gaseous PdCpH (name: (cyclopentadienyl)hydridopalladium) was studied in ωB97M-V//ωB97X-D3(BJ), where its Pd 4d AO contribution to the excess-electron MO (optimized anion) equals 38 %, its C 2p AO contribution to the excess-electron MO (optimized anion) equals 30 %, its H 1s AO contribution to the excess-electron MO (optimized anion) equals 13 %, its Pd 5s AO contribution to the excess-electron MO (optimized anion) equals 12 %, its residual weight of the relaxed anion's extra-electron orbital after projecting out the occupied free-atom shells equals 6 % and its root-mean-square radius of the excess electron's orbital at the optimized anion geometry equals 2.0 angstrom.
the elementary step CH3OH* → CH2OH* + H* on CO-covered Ir(211) with 9.1 preadsorbed CO per nm² (surface cell area 1.09 nm²) was studied in rev-vdW-DF2 (remark: not checked against measurements; the layer rearranges into a higher form than its reference, and a lower one may exist), where its surface reaction energy ΔE, each adsorbate in its own cell equals 0.29 eV.
the C40 VSi2(0001) / 7 O atoms per nm² / C40 VSi2(0001) junction (listed from the bottom up, close-packed rows parallel) was studied in r²SCAN (remark: an idealized interface; a lower structure may exist), where its electrons lost per unit area by the O (Bader analysis, negative if gained) equals -11.2 e/nm².
the NH3-promoted aqueous-phase hydrolysis of the Si-Ge linkage in the SiH(GeH3)(OH)-GeH3 cluster representing SiGe (3 extra explicit H2O, [etchant] = 1 M, associative pathway) was studied in ωB97M-V/C-PCM//B3LYP-D4 (remark: this method missed its lab check; ωB97M-V's barriers for Ge and SiGe are far above those from measured etch rates), where its Gibbs free energy barrier at 25 °C (largest rise from the reactants or any preceding minimum) equals 47.9 kJ/mol and its log10(k_Eyring/s⁻¹) per bond at 25 °C with 1 mol/L etchant equals 4.4.
The B PKA in BN [F-43m] (T = 0 K, 184 atoms, CN = 4 (N), initial velocity along [-1 0.15 0.55], 46° off the PKA→bonded neighbor vector, impact parameter b = 0.7 Å to N 2.9 Å ahead) was studied in r2SCAN molecular dynamics (remark: not checked against measurements; from the kinematics of one head-on collision with a free atom), where its minimum incident Xe ion energy to transfer the threshold displacement energy (any surviving defect) equals 331 eV and its threshold electron energy for any lasting knock-on damage equals 343 keV.
Within r²SCAN, an O atom (bonded to 1 In and 2 Ga at 1.85 to 2.13 Å) (the 3rd highest in coupling of 3 such) in non-crystalline In-Ga oxide of metal composition In:Ga = 1:2 (quenched sample no. 8, free of defects) (remark: such values missed their lab check; a learned potential made the glass; the sign means little, as η is near 1) is found to have a ¹⁷O C_Q of 4.66 MHz and an asymmetry parameter η of the electric field gradient tensor of 0.90.
Within r2SCAN+rVV10, a gain peak (mostly the antisymmetric C-H stretch of CH2 bonded to C and O) in the infrared difference spectrum (after less before, reacting groups only, field normal to the surface, 20 cm-1 line width) of the step O-H* + Si(OEt)4 → O-Si(OEt)3* + EtOH on a-InGaZnO4 with 6.9 surface OH sites per nm² (cell area 1.2 nm²) (remark: such values missed their lab check in r2SCAN+rVV10; one small patch, and a learned potential made the glass; the product may have lower forms) is found to have a harmonic wavenumber of 3044 cm⁻¹.
Within DD-PBE0 on HSE06 geometries, H at an interstitial site adjacent to S on a lattice site in cubic diamond (C) (charge 0, spin 1/2, about Cs symmetry, nucleus: C with 4 C at 1.52 to 1.57 Å, 2.48 Å from the atom with the most spin, mean of 2 alike) is found to have an isotropic ¹³C hyperfine coupling constant of 62.7 MHz, a dipolar part of the ¹³C hyperfine interaction, (A∥ − A_iso)/2 of 1.07 MHz and an atomic spin population (Voronoi partitioning) of 0.027 electrons.
wurtzite ZnO:La with 12.5% cation-site substitution and 6.25% of cation sites vacant for charge compensation (zero pressure, single Zn39La6O48 SQS realization, uniform (no nucleation or domain walls) switching through the layered hexagonal structure) was studied in r²SCAN (remark: the same calculation in r2SCAN+rVV10 missed its lab check; real films switch at far lower fields), where its ideal coercive field from the steepest point of the switching energy profile, forward equals 18.6 MV/cm and its homogeneous-switching coercive field from the path's steepest slope, backward equals 16.0 MV/cm.
Within LAK on r2SCAN geometries, an In atom (bonded to 7 O; to 6 O without the defect; 3.60 Å from the defect) at interstitial H (charge -1; as a hydroxyl; nearest metals In at 2.4 Å, Ga at 2.6 Å, In at 2.8 Å, Ga at 3.1 Å and Ga at 3.3 Å) in amorphous In-Ga oxide (In:Ga = 1:1) (remark: such values missed their lab check, which had only other elements; a learned potential made the glass; metals trap two of the electrons, and in HSE06 such forms are almost never as stable as charge +1) is found to have a quadrupole coupling constant C_Q of ¹¹⁵In of 195 MHz.
Within r2SCAN on HSE06 geometries, interstitial Ag in β-Si3N4 [P63/m] (charge -2, spin 1/2, about Cs symmetry, nucleus: Si with 4 N at 1.69 to 1.75 Å, 3.2 Å from the atom with the most spin, mean of 2 alike) (remark: this charge is never the stable one) is found to have an atomic spin population (Voronoi partitioning) of 0.010 electrons.
Within HISS, V_O defect in the interface region of a-HfO2 on a-InGaZn4O7 (0.2 Å into the amorphous HfO2 from interface 1, total charge 0, reaction: the O vacancy + H2 → 2 H on its cations) (remark: one path at one site in one model; the climb out of an intermediate well exceeds this barrier; more than one step, with one saddle converged; not checked against measurements) is found to have a barrier for the forward reaction of 0.48 eV.
Vanadium incorporated on the Si sublattice adjacent to As incorporated on the Si sublattice in 4H-SiC (4H polytype, charge 0, spin 1, on the hexagonal site of Si and the quasi-cubic site of Si, about Cs symmetry, nucleus: Si with 4 C at 1.85 to 1.91 Å, 3.01 Å from the atom with the most spin) was studied in HSE06 (remark: the isotropic part lacks core polarization), where its eigenvalue of A(²⁹Si) closest to zero equals -16.8 MHz, its ²⁹Si hyperfine parameter A_2 (principal values ordered by magnitude) equals -17.2 MHz and its largest-magnitude principal component of A(²⁹Si) equals -20.0 MHz.
ZnO(10-10)-supported Sn_2 (clean surface, wurtzite phase) (minimum-energy configuration found, non-reacted with the surface) was studied in HSE06+D3(BJ)//r2SCAN+rVV10 (remark: the same calculation in r2SCAN+rVV10 missed its lab check; rests on an intact structure that is metastable against reacting with the surface), where its island binding energy per atom with respect to well-separated adatoms (> 0 if bound) equals 0.61 eV and its dissociation energy for loss of one atom as an isolated adatom equals 1.21 eV.
Within rev-vdW-DF2, CH3OH adsorbed on Ru(0001) precovered with 9.8 CO per nm² (1.02 nm² cell) is found to have an adsorbate net charge from Bader charge analysis of 0.11 e, an adsorption-induced work function shift Δφ of -0.58 eV and a largest harmonic frequency of the adsorbed species of 3437 cm⁻¹.
Within DD-r2SCAN, Ni incorporated on the Hf sublattice in HfSiO4 [I4_1/amd] (lowest-energy configuration for each charge state) (remark: the supercell may bias an open shell's anisotropy; not checked against measurements) is found to have a ∂E^f/∂ε_biax, (001) plane, tensile ε > 0, q = -1, E_F = VBM of 130 meV/%, a dE_f/dε for uniaxial stress ∥ [100] (ε > 0 in tension, q = -1, E_F = E_VBM, min. over orientations) of 41 meV/% and a formation energy change per unit tensile strain under [100] uniaxial stress, highest value over orientations, q = -1, E_F at the valence band maximum of 82 meV/%.
Interstitial F at the intrinsic stacking fault on (111) in Au [Fm-3m] was studied in r2SCAN (VASP) (remark: not checked against measurements), where its segregation energy for the most stable site in the planar fault, with negative values meaning binding equals -0.020 eV.
Within r²SCAN, an O atom (bonded to 4 Zn at 1.95 to 2.02 Å) (the lower in coupling of 2 such) in non-crystalline Ga-Zn oxide of metal composition Ga:Zn = 1:5 (quenched sample no. 3, free of defects) (remark: such values missed their lab check; a learned potential made the glass) is found to have a ¹⁷O C_Q of 2.12 MHz and an asymmetry parameter η of the electric field gradient tensor of 0.06.
Within rev-vdW-DF2, the band of the rock of CH3 bonded to N (mixed with the antisymmetric N-C stretch of CH3 bonded to N; the 3rd highest in wavenumber of 3 such; 6 modes per cell) at the reacting site after the step Mg-O-H* + Hf(NMe2)4 → Mg-O-Hf(NMe2)3* + HNMe2 (earlier: MgCp2 binds at O-H and loses Cp as CpH, then H2O replaces the grafted group's Cp with OH, releasing CpH) on α-cristobalite SiO2(101) with 4.9 single silanols per nm² (1.6 nm² cell) (remark: not checked against measurements; the product may have lower forms) is found to have an IR intensity per cell from the dynamic dipole normal to the surface of 6.3 km/mol.
Si3H8 adsorbed on a silicon-terminated Mo3Si(110) slab precovered with 8.9 chlorine atoms per nm² (surface cell area 1.35 nm²) was studied in rev-vdW-DF2 (remark: this method missed its lab check on clean surfaces; it may split as it lands; it binds differently on the clean surface), where its change in E_ads with respect to the pristine surface (positive = less strongly bound) equals 1.78 eV.
An In atom (bonded to 6 O; 2.54 Å from the defect) at interstitial H (charge -1; as a hydroxyl; nearest metals In at 2.5 Å, Ga at 2.7 Å, In at 2.8 Å, In at 2.8 Å and Ga at 2.9 Å) in non-crystalline In-Ga oxide of metal composition In:Ga = 2:1 was studied in r²SCAN (remark: not checked against measurements; a learned potential made the glass; it may ionize in a larger cell; metals trap two of the electrons, and in HSE06 such forms are almost never as stable as charge +1; includes a lasting rearrangement of the glass; without the cell's charged background, about 0.2 eV higher per unit of positive charge; with the core hole its sign may differ), where its In 1s binding energy shift in the initial-state approximation, relative to the In mean in the pristine film equals -0.01 eV and its defect-induced initial-state shift in the In 1s binding energy of the same atom equals 0.17 eV.
Within HSE06, a V_O + H + F complex near the a-SiO2/a-InGaZnO4 interface (depth in a-InGaZnO4 = 2.2 Å, relative to interface 1) (remark: one site in one model; not checked against measurements) is found to have an E_b relative to isolated H and F atoms, one each (E_b > 0 if bound), E_F at the conduction band minimum of a-InGaZnO4 of 7.96 eV.
An In atom (bonded to 5 O; to 6 O without the defect; 2.48 Å from the defect) at an O vacancy holding one H (charge +1; as H on metal; the missing O was bonded to 2 In, 1 Ga and 1 Zn; nearest metals Ga at 1.7 Å, In at 2.2 Å, In at 2.5 Å, Zn at 2.5 Å and Ga at 3.2 Å) in In-Ga-Zn oxide (amorphous, 2:1:3 metal atomic ratio) was studied in r²SCAN (remark: such values missed their lab check, which had only other elements; a learned potential made the glass), where its quadrupole coupling constant C_Q of ¹¹⁵In equals 243 MHz and its asymmetry parameter η of the electric field gradient tensor equals 0.55.
Within r2SCAN+rVV10, Bi on Sb's site in GaAlSb2 [P-4m2] (an ordered alloy) is found to have a bismuth Bader net charge at a total defect charge of 0 of -0.99 e.
An O atom (bonded to 2 Ga and 1 Zn at 1.83 to 1.93 Å) (the lower in coupling of 2 such) in non-crystalline Ga-Zn oxide of metal composition Ga:Zn = 2:1 (quenched sample no. 8, free of defects) was studied in r²SCAN (remark: such values missed their lab check; a learned potential made the glass), where its ¹⁷O C_Q equals 4.72 MHz and its asymmetry parameter η of the electric field gradient tensor equals 0.44.
The etch step (*GeH)(*Si)2Si(OH) + HBr(g) → (*GeH)(*Si)2SiBr + H2O(g) (HBr replacing OH) on OH/H-terminated Si0.5Ge0.5(100) (OH on Si and H on Ge in each dimer, alternating sides of the row) (reacting Si initially bonded to O (1.66 Å), Si (2.35 Å), Si (2.36 Å) and Ge (2.47 Å), breaking the 1.66 Å bond, cell area 1.22 nm²) was studied in r2SCAN+rVV10 (remark: one random arrangement of the alloy), where its Si-Br distance at the transition state (a bond that the reaction forms) equals 2.63 Å, its O-H distance at the transition state (a bond that the reaction forms) equals 0.99 Å, its bromine–hydrogen separation in the transition state for the bond that breaks equals 2.24 angstrom and its silicon–oxygen separation in the transition state for the bond that breaks equals 2.02 angstrom.
MoH2Cp2* → MoH2(Cp)* + (Cp)* on Mo(110) precovered with 4.6 H per nm² (surface cell area 1.75 nm²) was studied in rev-vdW-DF2 (remark: this method missed its lab check on clean surfaces' barriers; an adsorbate's ring lies on the surface, and has nearly left its metal), where its barrier height from the adsorbed reactant to the transition state equals 0.26 eV.
An H atom (neighbours Ga at 1.66 Å (which has 4 O), Ga at 1.87 Å (4 O); nearest O at 2.24 and 2.35 Å) at interstitial H (charge -1; as H on metal; nearest metals Ga at 1.7 Å, Ga at 1.9 Å, Ga at 2.7 Å, Ga at 3.3 Å and Ga at 3.4 Å) in amorphous Ga-Zn oxide (Ga:Zn = 5:1) was studied in HSE06 on r2SCAN geometries (remark: such values missed their lab check, which had only other elements; a learned potential made the glass; usually not the lowest form at this charge), where its ²H quadrupole coupling constant C_Q equals 0.049 MHz and its asymmetry parameter η of the electric field gradient tensor equals 0.66.
Within RPBE + transition-state theory with a kT/h prefactor, an O vacancy near the interface of HfO2/SiO2 on Si0.75Ge0.25(001) strained to Si (2.6 Å into the amorphous SiO2 from interface 1, the upper (001) face of Si0.75Ge0.25 against SiO2, total charge 0, reaction: among the atoms of Si-Si + HF, a step that breaks F-H and forms Hf-O, O-Hf, Si-H and Si-F) (remark: one path at one site in one model; a more direct path may be much lower; not checked against measurements) is found to have a common logarithm of the zero-point-corrected back-reaction rate in s⁻¹ at 125 °C of -38.6 and a common logarithm of the zero-point-corrected back-reaction rate in s⁻¹ at 400 °C of -17.3.
Within HSE06, In-site P near the Al2O3/InP(001) interface with indium-terminated InP (site 3.0 Å inside InP from interface 1, where the upper (001) face of InP, terminated by cations, meets Al2O3, with 4 P nearest neighbours) (remark: one site in one model; includes a wider rearrangement of the stack; not converged with the cell's size; this method missed its lab check) is found to have a Hubbard U of the defect level, U_eff, with q = +1 as the middle charge state of -0.79 eV.
Sn on Mo's site in MoN [Pnma] (rich limits set by the pure elements or spontaneous vacancies, ignoring other compounds) was studied in PBEsol on r2SCAN geometries (remark: not checked against measurements; the perfect host can distort, which makes this less sure), where its dissolution energy of Sn from bulk Sn (Mo-rich) equals 4.25 eV and its dissolution energy of Sn from bulk Sn (N-rich) equals 3.18 eV.
the Ru(0001)/β-Si3N4(0001) CSL heterointerface containing Ge (one impurity atom per 1.58 nm², near-coincidence match of 25:3 surface cells, in-plane rotation 30°, misfit accommodated by straining Si3N4 2.6% and 2.6%) was studied in r²SCAN (remark: not checked against measurements; an idealized interface, with no sites tried inside the Si3N4; the fracture surfaces are metastable; includes a transfer of charge that parted faces wouldn't have), where its solute free-surface segregation energy, Si3N4 fracture surface vs bulk Ru substitutional site (negative if favourable) equals -0.22 eV.